Simulation summary

With HSE, we obtain for trigonal MgMn3Se3Te (P3m1, No. 156) (remark: not the ground state) a heat of formation of -1.03 eV per atom.
With HSE, we obtain for tetragonal AgHg2GaS4 (I-42m, No. 121) a heat of formation of -0.44 eV per atom.
With r2SCAN+D4, we obtain for orthorhombic SrBi2S4 (Cmcm, No. 63) a heat of formation of -1.09 eV per atom.
Calculations on orthorhombic ZrRuRhZn (Pmmm, No. 47) with r²SCAN yield a heat of formation of -0.61 eV per atom.
Calculations on tetragonal FeGe2 (P42/mnm, No. 136) with HSE yield a heat of formation of 0.34 eV per atom.
With r²SCAN, we obtain for monoclinic ScAgSe2 (C2/m, No. 12) a heat of formation of -1.27 eV per atom.
Calculations on tetragonal AgBS2 (I-42d, No. 122) with HSE yield a heat of formation of -0.32 eV per atom.
Calculations on rhombohedral Pt3Si2 (R-3m, No. 166) with HSE yield a heat of formation of -0.54 eV per atom.
With r2SCAN+rVV10, we obtain for monoclinic Pb3Se2Te (C2/c, No. 15) a heat of formation of -0.60 eV per atom.
With GGA-PBEsol, we obtain for cubic Na3SbS4 (I-43m, No. 217) a heat of formation of -0.78 eV per atom.
With LDA, we obtain for cubic SrMgIn2 (Fm-3m, No. 225) a heat of formation of -0.36 eV per atom.
With optB88-vdW, we obtain for orthorhombic TlCuHfSe3 (Cmcm, No. 63) a heat of formation of -0.92 eV per atom.
With N12, we obtain for Mg4CuAl (I422) a heat of formation of -0.02 eV per atom.
Calculations on MoIr2Cu (P4/mmm) with GGA-PBEsol yield a heat of formation of -0.10 eV per atom.
Calculations on LaGaSe2 (P21) with r²SCAN yield a heat of formation of -1.55 eV per atom.
Calculations on trigonal GaB3N3As (P3m1, No. 156) with HSE yield a heat of formation of -0.15 eV per atom.